{"formula": "W₁₃Re₁₂Ga₄", "sg": "I4̄3m, no. 217", "case": "(100) surface", "xc": "r²SCAN", "work function [eV]": 4.82}
{"formula": "LiGaSn₂O₆", "sg": "Pnn2, no. 34", "xc": "r²SCAN+rVV10", "density [g/cm³]": 6.19, "energy above competing phases [meV/atom]": 56, "cohesive energy [eV/atom]": 4.88}